DFT results

According to RPBE ΔSCF on r2SCAN+rVV10 geometries, an I atom (bonded to 3 Ru of the surface; one of 4 alike) of reacted SiI4 (split into Si (on Ru) and 4 × I (on Ru)) on uncovered (0001) face of ruthenium (coverage 0.99 per nm²) (remark: its lab check passed, but had no case like this; other products may be lower) has a core-level I 3d5/2 binding energy (from the Fermi level, calibrated to one measured line) of 619.94 eV.

According to PBEsol ΔSCF on r2SCAN+rVV10 geometries, an I atom (bonded to Zr, and to Cu of the surface; one of 2 alike) of intact adsorbed ZrI4 on uncovered (111) face of copper (coverage 1.14 per nm²) (remark: its lab check passed, but had no case like this) has a core-level I 3d5/2 binding energy (from the Fermi level, calibrated to one measured line) of 619.65 eV.

According to RPBE ΔSCF on r2SCAN+rVV10 geometries, an I atom (bonded to 3 Mo of the surface; one of 2 alike) of reacted SiH2I2 (split into SiH2 (on O) and 2 × I (on Mo)) on Mo(110)-(2×1) with 0.5 ML of O in threefold hollow sites (coverage 0.89 per nm²) (remark: its lab check passed, but had no case like this; other products may be lower) has a core-level I 3d5/2 binding energy (from the Fermi level, calibrated to one measured line) of 619.67 eV.

According to PBEsol ΔSCF on r2SCAN+rVV10 geometries, an I atom (bonded to Hf; one of 3 alike) of intact adsorbed HfI4 on amorphous Al2O3 with 7.2 OH per nm² (coverage 0.90 per nm²) (remark: its lab check passed, but had no case like this; one small patch, and a learned potential made the glass; the surface is metastable, as it has a lower form; a bond of the surface opens) has a core-level I 3d5/2 binding energy (from the vacuum level of the adsorbate-free surface, calibrated to one measured line) of 623.42 eV.

According to r2SCAN ΔSCF on r2SCAN+rVV10 geometries, an I atom (in HfI3; bonded to Hf, and to Hf of the surface; accepting 2 H bonds from O; one of 2 alike) of the adsorbed product of the step O-H* + HfI4 → O-HfI3* + HI on hydroxylated monoclinic HfO2(-111), with 2.3 terminal OH and 2.3 bridging OH per nm² (coverage 0.76 per nm²) (remark: its lab check passed, but had no case like this; the product may have lower forms) has a core-level I 3d5/2 binding energy (from the vacuum level of the adsorbate-free surface, calibrated to one measured line) of 624.06 eV.

According to PBEsol ΔSCF on r2SCAN+rVV10 geometries, an I atom (bonded to 3 Ir of the surface) of reacted SiH2I2 (split into HISi (on Ir and O), OH (with O from the slab, with no bond to the surface) and I (on Ir)) on (2×2) phase of fcc-site O on Ir(111) at 1/4 ML coverage (coverage 0.98 per nm²) (remark: its lab check passed, but had no case like this; other products may be lower) has a core-level I 3d5/2 binding energy (from the Fermi level, calibrated to one measured line) of 619.49 eV.

According to r2SCAN ΔSCF on r2SCAN+rVV10 geometries, an I atom (bonded to Zr; one of 4 alike) of intact adsorbed ZrI4 on OH-terminated α-cristobalite SiO2(101) bearing 4.9 single Si–OH groups per square nanometer (coverage 0.61 per nm²) (remark: its lab check passed, but had no case like this) has a core-level I 3d5/2 binding energy (from the vacuum level of the adsorbate-free surface, calibrated to one measured line) of 625.12 eV.